DFT results

Crystal, Symmetry, Method, Remark, Bulk over shear modulus, Longitudinal sound speed [km/s], Transverse sound speed [km/s], Mean sound speed [km/s], Debye temperature [K], Minimum lattice thermal conductivity [W/(m K)]
Cd2Zn2TeSe3, C2, r2SCAN+rVV10, -, 2.81, 3.86, 1.90, 2.13, 212, 0.48
SrMnAl4, Pmma, r2SCAN, "metallic, and in good metals electrons carry most of the heat", 1.26, 5.65, 3.50, 3.86, 425, 0.96
Sc5ZrAl6, Immm, r2SCAN, "metallic, and in good metals electrons carry most of the heat", 2.21, 6.31, 3.36, 3.75, 418, 1.0
Ti10ZnSb5, I422, r2SCAN, "metallic, and in good metals electrons carry most of the heat", 1.88, 5.68, 3.17, 3.53, 401, 0.97
Sc3CrC3, Cmcm, r2SCAN, "metallic, and in good metals electrons carry most of the heat", 1.79, 8.13, 4.60, 5.12, 642, 1.7
Rb2Pt(H2O2)(CN)4, C2/c, r2SCAN, -, 2.15, 2.78, 1.49, 1.66, 193, 0.49
SrLaGa4, Immm, r2SCAN, "metallic, and in good metals electrons carry most of the heat", 1.27, 4.66, 2.88, 3.18, 325, 0.68
In2Sn2Se5, C2/m, r2SCAN+rVV10, -, 1.95, 2.95, 1.63, 1.82, 176, 0.37
Sr2RuZn6, P-3m1, r2SCAN, "metallic, and in good metals electrons carry most of the heat", 2.44, 3.48, 1.79, 2.01, 220, 0.54
TaPd5Zn4, P4/mmm, r2SCAN, "metallic, and in good metals electrons carry most of the heat", 2.60, 4.81, 2.42, 2.72, 333, 0.91
HfTiAsP, P-3m1, r2SCAN, "metallic, and in good metals electrons carry most of the heat", 1.58, 5.69, 3.33, 3.70, 424, 1.0
Cu2Au4Zn5, P2/m, r2SCAN, "metallic, and in good metals electrons carry most of the heat", 3.39, 3.78, 1.74, 1.96, 235, 0.66
VRh6Zn, P4/mmm, r2SCAN, "metallic, and in good metals electrons carry most of the heat", 2.16, 5.99, 3.20, 3.58, 447, 1.2
C13H11NO4, P-1, r2SCAN+rVV10, -, 2.09, 3.70, 2.00, 2.23, 317, 0.98
YMgPdAu, F-43m, r2SCAN, "metallic, and in good metals electrons carry most of the heat", 5.79, 3.62, 1.36, 1.54, 170, 0.48
Ca2Mg3Au2Ga, Cm, r2SCAN, "metallic, and in good metals electrons carry most of the heat", 2.47, 3.71, 1.90, 2.13, 224, 0.52